DFT results

When the reaction Ni(tmeda)Cl2* → Ni(CH3N(CH2)CH2CH2N(CH3)CH3)Cl2* + H* on Ni/Si-terminated NiSi(111) precovered with 2.6 H per nm² (1.54 nm² cell, tmeda: tetramethylethylenediamine) is calculated with r2SCAN+rVV10//rev-vdW-DF2 (remark: the same calculation in rev-vdW-DF2 missed its lab check on clean surfaces' barriers; only an estimate, as no saddle converged; may be bound too weakly, as this method favours another spin), the transition-state energy relative to the gas-phase reactant is 0.88 eV.

We ran LAK on r2SCAN geometries on an O atom (bonded to 4 In at 2.10 to 2.33 Å) in amorphous In-Ga mixed oxide with a molar In-to-Ga ratio of 3:1 (defect-free, melt-quenched sample 7) (remark: such values missed their lab check; a learned potential made the glass) and found that its oxygen-17 quadrupolar coupling C_Q is -2.58 MHz.

When a (110) superlattice of perovskite BaTiO3 and BaSnO3 (1 and 1 cation planes in turn, stress-free) is calculated with PBEsol (remark: not checked against measurements), the E − 0.5 E(perovskite BaTiO3) − 0.5 E(perovskite BaSnO3) is -22.2 meV per formula unit.

When an O atom (in C11H10Co2O5; bonded to C, and to 2 Mo of the surface) of the adsorbed product of the step CCTBA → CO* + C11H10Co2O5* (CCTBA dissociates at its Co-C bond) on adsorbate-free Mo(110) (surface concentration Γ = 0.89 nm⁻²) is calculated with r2SCAN ΔSCF on r2SCAN+rVV10 geometries (remark: its lab check passed, but had no case like this; the product may have lower forms), the O 1s binding energy (referenced to the Fermi level, calibrated to one measured line) is 531.27 eV.

When an In atom (bonded to 5 O; 3.67 Å from the defect) at an O vacancy with one H 4.1 Å away (charge +1; as H on metal; the missing O was bonded to 2 Ga and 1 Zn; the metals nearest to the vacant site are Zn at 2.0 Å, Ga at 2.5 Å, Ga at 3.3 Å, In at 3.6 Å and In at 3.7 Å) in low-density a-InGaZnO4 (ρ = 4.75 g/cm³) is calculated with r²SCAN (remark: not checked against measurements; a learned potential made the glass; includes a lasting rearrangement of the glass; without the cell's charged background, about 0.2 eV higher per unit of positive charge; with the core hole its sign may differ), the initial-state ΔBE(In 1s) vs. the In mean in the defect-free film is 0.04 eV and the In 1s binding energy shift without final-state effects, relative to the same atom in the absence of the defect is 0.24 eV.

We ran TASK on carbon substituting for hafnium near the interface of amorphous HfO2 on amorphous SiO2 (layer: amorphous SiO2, distance from interface 2: 0.1 Å, bonded atoms: 7 O) (remark: one site in one model; shallow levels aren't counted; includes a wider rearrangement of the stack) and found that its most stable defect charge state with the Fermi energy at the amorphous HfO2 valence-band edge is 1 e and its equilibrium defect charge in the n-type limit, E_F = E_C of amorphous HfO2 is -4 e.

We ran B3LYP-D4/C-PCM with no outer waters on Sc(C6H6O7)(H2O)4⁺ (aq) (distorted pentagonal bipyramidal, singlet, ligand bound by 1 alcohol OH and 2 carboxyl O, protonated at carboxyl O and coordinated alcohol O; ligand, in any protonation state: citrate) and found that its minimum Sc–O_carboxyl bond distance is 2.036 Å, its longest Sc–O coordination bond length to a carboxyl donor atom is 2.125 Å, its Sc–ligand alcohol OH bond length is 2.243 Å, its shortest Sc–OH2 bond length is 2.203 Å and its maximum Sc–O distance to coordinated water is 2.231 Å.

We ran rev-vdW-DF2 on I abstraction from ZrI4* by adsorbed Al(N(CH3)2)2, giving Al(N(CH3)2)2I* and ZrI3*, on D023-structured ZrAl3(110) with Al termination (remark: this method puts whole depositions too far uphill) and found that its ΔE of reaction with adsorbates at infinite separation is 0.16 eV.

When amorphous indium tin oxide (In:Sn = 9:1 in atomic ratio) with interstitial hydrogen (site-averaged value) is calculated with HSE06 (relaxed in HSE06) (remark: a learned potential made the glass; not checked against measurements; leaves out levels buried in the valence band, so may be too shallow; some of its traps are shallow in r2SCAN, and may ionise in a larger cell), the ε_KS − ε_CBM for the occupied defect state, charge -1, hydroxyl with two trapped electrons beside it is -0.63 eV.

When C on O's site next to interstitial H in bixbyite In2O3 (Ia-3) (net spin 1 μB at charge +2 and 0 μB at charge +1) is calculated with r²SCAN (remark: it has rearranged away from the named sites; one charge is never the lowest (negative U); such energies were too low in their lab check), the E_abs for electron photoemission to the conduction band from q = +1 (vertical) is 1.11 eV.

When an In atom (bonded to 5 O; 2.69 Å from the defect) at interstitial H (charge +1; as a hydroxyl; nearest metals Zn at 2.4 Å, In at 2.7 Å, In at 2.7 Å, Zn at 2.9 Å and Zn at 3.0 Å) in amorphous phase of In-Ga-Zn-O with 2:1:3 cation stoichiometry is calculated with LAK on r2SCAN geometries (remark: such values missed their lab check, which had only other elements; a learned potential made the glass), the indium-115 quadrupolar coupling C_Q is -190 MHz.

We ran r2SCAN on HSE06 geometries on B on Al's site next to Ca on Al's site in wurtzite AlN (P63mc) (charge +1, spin 1, about C1 symmetry, nucleus: B with 3 N at 1.45 to 1.54 Å, part of the defect, 2.82 Å from the atom with the most spin) and found that its nuclear quadrupole coupling constant of ¹¹B is 3.45 MHz and its N↑ − N↓ in the atom's Voronoi cell is -0.003 electrons.

We ran LC-ωPBE-D3(BJ)/SMD//B3LYP-D4 on the aqueous oxidation of the Ge-Ge bond of Ge(GeH3)(SiH3)(OH)-GeH3 (a cluster model of SiGe) by H2O2 (3 further explicit waters, etchant at 1 mol/L, one-step oxidation) (remark: this method missed its lab check; the change with temperature is unreliable; a lower path may exist; ωB97M-V's barriers for Ge and SiGe are far above those from measured etch rates) and found that its base-10 logarithm of the per-bond Eyring rate in s⁻¹ at 80 °C and an etchant concentration of 1 mol L⁻¹ is -14.1.

We ran r²SCAN on Pt_Si at the vacancy-type Frank partial in Si (Fd-3m, #227) (Burgers vector 1/3⟨111⟩, line along ⟨110⟩, fault plane (111), core structure: 5/7 ring, with every atom fourfold, one defect per 15.4 Å of line) and found that its shortest interatomic distance from Pt in the bulk crystal (charge state 0) is 2.33 Å, its Löwdin atomic charge on Pt in the bulk (q = 0) is 0.39 e and its V_rel in bulk (charge state 0) is -2.2 Å³.

We ran PBEsol ΔSCF on r2SCAN geometries on In on Hf's site next to Ta on Hf's site in monoclinic HfO2 (P21/c) (charge 0, atom: Ta with 7 O at 1.93 to 2.22 Å, part of the defect) (remark: such values missed their lab check, which had only other elements; the frozen core may make Ta's shifts 10 to 20% too large) and found that its Ta 4f BE shift referenced to the tantalum-on-hafnium defect with charge +1 is -0.31 eV.

We ran r2SCAN with semicore states on the 102 O atoms in amorphous In-Zn mixed oxide with a molar In-to-Zn ratio of 5:1 (defect-free, melt-quenched sample 3) (remark: such values missed their lab check; a learned potential made the glass) and found that its all-site mean magnitude of C_Q (e²qQ/h) for ¹⁷O is 2.85 MHz, its mean abs(C_Q) of ¹⁷O (27 sites, O–metal CN = 3) is 4.28 MHz and its mean abs(C_Q) of ¹⁷O (73 sites, O–metal CN = 4) is 2.33 MHz.